DFT results

cubic perovskite cesium lead bromide (-2.4% uniaxial deformation along [110]) was studied in HSE06@PBE, where its theoretical band-gap energy equals 2.31 eV.
BaAlGaO3Cl2 (P-62c) was studied in SevenNet-0 (machine-learned potential), where its V/N equals 17.7 Å^3/atom.
Ru9Pt (P-6m2) (under biaxial strain of -1.5% in the (10-10) plane) was studied in PET-MAD-S 1.6 (machine-learned potential), where its V/N equals 13.4 Å^3/atom.
Within Stillinger-Weber (force field), CdZnSSe (R3m) (remark: without LO-TO splitting) is found to have a top zone-centre optical mode of 425 cm-1.
HfMoTi2O8 (C222) was studied in GGA-PBEsol, where its V/N equals 12.3 Å^3/atom.
FeZn13 (C2/m) (strained +4.5% in shear between [100] and [010]) was studied in r2SCAN+rVV10, where its DOS near E_F (about ±0.4 eV) equals 0.281 states/eV per atom.
CoAg3Cu2 (P4mm) (pressurized to 1.5 GPa) was studied in DFT-LDA, where its DOS near E_F (about ±0.2 eV) equals 0.812 states/eV per atom, its near-E_F spin polarization equals -62.92 % and its largest local spin magnetic moment μ_spin equals 1.530 μB.
SnMgTiTe4 (R3m) was studied in vdW-DF-C09 (remark: doubtful: it includes the strain energy of another functional's geometry), where its formation energy per atom equals -0.49 eV per atom.